Calculated properties

Compound, Symmetry, Theory, Result
Cs5RbZnFeO5, Cm, r²SCAN+U, electron effective mass for density of states calculations 0.28 m₀; effective density of states for electrons at T = 300 K 3.6e+18 cm^-3; energy separation to the next conduction band of the same spin 1.33 eV; separation between the spin-up and spin-down conduction band minima 0.27 eV; effective hole mass 35 m₀; hole density-of-states effective mass 12 m₀
triclinic C15H13Br2MnN3, "P-1, no. 2", r²SCAN+rVV10, electron effective mass for density of states calculations 8.6 m₀; effective density of states for electrons at T = 300 K 6.3e+20 cm^-3; energy separation to the next conduction band of the same spin 0.07 eV; hole density-of-states effective mass 14 m₀; hole effective density of states (Nv) at 300 K 1.4e+21 cm^-3; VB1–VB2 splitting in the spin channel of the VBM 0.13 eV